Calculated properties

With DFT-PBEsol, we obtain for the neutral carbon interstitial in FePd9Zr2 in P4/mmm (24-atom cell) a spin polarisation near the Fermi level of -54.80 % and a net spin moment of the cell of 7.065 μB.

Calculations on S substituting for O (3-fold site) in TmC3O6H3 in R3m (16.7% S) with DFT-PBEsol yield a density of states within about 0.4 eV of the Fermi level of 0.461 states/eV per atom, a spin polarisation near the Fermi level of -84.49 %, a net spin moment of the cell of 2 μB and a largest spin moment on one atom of 1.740 μB.

Calculations on the (100) surface plane of orthorhombic NiSe2 (12.1 Å film) with MACE-MPA-0 (machine-learned potential) yield a surface energy of 0.64 J/m2.

With PBEsol+DMFT, we obtain for nickel replacing indium in CuAl2-type AgIn2 (1 in 16) a largest lasting moment of a d shell in the paramagnet of 0.047 μB and a largest instantaneous moment of a d shell of 0.932 μB.

With HLE16, we obtain for a neutral Ga-on-Sb antisite (site 1 of 4) in GaAl5Sb6 in Pmm2 (48-atom cell) (remark: doubtful: the moment doesn't fit the electron count, so bands are partly filled on this k-mesh) a net spin moment of the cell of 1.51 μB and a largest spin moment on one atom of 0.251 μB.

With DFT (LDA), we obtain for a neutral gallium-on-phosphorus antisite (next to 4 Ga) in Ga4InP4Sb in Imm2 (30-atom cell, from the pure elements) (remark: doubtful: it includes the strain energy of another functional's geometry) a formation energy of 1.87 eV.

With mBEEF, we obtain for I substituting for Se (site 1 of 2) in Y8Ge3TeSe4 in R-3m (1 in 8) (remark: doubtful: it includes the strain energy of another functional's geometry) a substitution energy of 2.87 eV.

Calculations on AuCu5Pt6 in Immm with DFT-HSE06 yield a theoretical band gap of 0.00 eV.

Calculations on a neutral manganese-site vacancy in F2Mn in Pbcn (24-atom cell, F-rich) with DFT-r2SCAN yield a formation energy of -4.69 eV.

With HISS, we obtain for Fe3NiPt2 in P4/mmm a density of states within about 0.2 eV of the Fermi level of 0.284 states/eV per atom, a spin polarisation near the Fermi level of -28.41 % and a largest spin moment on one atom of 3.420 μB.

Calculations on Br3INa in P-1 with N12-SX yield a theoretical smallest direct gap of 2.672 eV.

With DFT-r2SCAN, we obtain for silver replacing magnesium in CaInMg in I4/mmm (1 in 10) a lattice constant c of 16.39 Å, a mean distance from the doped site to its 8 nearest neighbours of 2.980 Å and a change in volume per atom of -1.915 %.

Calculations on the (10-11) surface plane of alpha-B (12.0 Å film) with DFT-HSE06 yield a theoretical band gap of 0.00 eV. In experiments on bulk B (phase not stated), the band gap is 1.55 eV (298 K).

With DFT-PBEsol, we obtain for the (101) surface plane of As2BaIr2 in I4/mmm (15.4 Å film) a surface energy of 0.97 J/m2.

Calculations on spinel N4Si3 with DFT-r2SCAN (remark: doubtful) yield a hole mass (harmonic mean over directions) of 0.753 m_e.

Calculations on the neutral oxygen interstitial in C3TaTiV in P3m1 (24-atom cell, from the pure elements) with TM (remark: doubtful: it includes the strain energy of another functional's geometry) yield a formation energy of 2.69 eV.

Calculations on the (010) surface plane of Hf3Mo2Pd in Cmmm (6.9 Å film) with DFT-HSE06 (remark: doubtful: it includes the strain energy of another functional's geometry) yield a surface energy of 2.73 J/m2.

Calculations on a (100)-oriented film of H4NiRb2 (about 9 Å thick (on the ordered crystal's own axes)) with DFT-r2SCAN yield an electron affinity of 1.79 eV.

With DFT-r2SCAN, we obtain for O2SrZn in Cmcm a hole mass (harmonic mean over directions) of 1.228 m_e.

Calculations on the (11-20) surface of Li2BaSrBi2 in P-3m1 (9.9 Å film) with HSE12s yield a theoretical band gap of 1.02 eV.

With DFT-HSE06, we obtain for Cd2HgS5Zn2 in Cm a theoretical band gap of 1.99 eV.

With DFT-HSE06, we obtain for the (001) surface plane of CuPt2 in Cmcm (9.7 Å film) a work function of 5.41 eV.

Calculations on a neutral aluminum-on-germanium antisite (site 1 of 2) in Al2Ge2O7 in P21/m (44-atom cell, from the pure elements) with r2SCAN+rVV10 yield a formation energy of -1.90 eV.

Calculations on the (100) surface of WCo3 in Pmmn (4.0 Å film) with DFT-r2SCAN yield a work function of 5.01 eV.